DFT results

With HSE06@PBE, we obtain for CsPbCl3 (R3m) (-1% biaxial strain in the (0001) plane) a calculated E_gap of 2.5 eV.

With PBE0@PBE, we obtain for lithium aluminum oxide (No. 92) (+1.6% biaxial strain in the (001) plane, other dimensions held) a calculated E_gap of 7.0 eV.

With HSE06@PBE, we obtain for Si2N2O (Cmc21) (-3.6% biaxial strain in the (010) plane, other dimensions held) a calculated E_gap of 7.2 eV.

Calculations on Na2SrSnO4 (P-6m2) with HSE06@PBE yield a calculated E_gap of 1.7 eV.

With LDA+U, we obtain for Zn₂CdPbO₄ (No. 99) a calculated E_gap of 0.0 eV.

Calculations on Mo₆GaAs (No. 200) (+2% biaxial strain in the (001) plane) with PBE yield a calculated E_gap of 0.0 eV.

With PBEsol, we obtain for Na2Zn2CSe (P4mm) (+1.5% uniaxial strain along [110]) a calculated E_gap of 0.5 eV.

Calculations on a sheet of WSSe with r2SCAN+rVV10 yield a calculated E_gap of 1.8 eV.